With transition-state theory on RPBE-D3(0) on r²SCAN+rVV10 geometries, we obtain for a single Cl2 molecule on a pristine freestanding hexagonal SiO2 bilayer (remark: not checked against measurements; rough, by a factor of ten or more; no tunnelling) a log10 of the rate of crossing the barrier through the sheet in s⁻¹ (per opening, from the gas at 1 bar, 25 °C) of -30.3 and a log10 of the rate of crossing the barrier through the sheet in s⁻¹ (per opening, from the gas at 1 bar, 400 °C) of -11.3.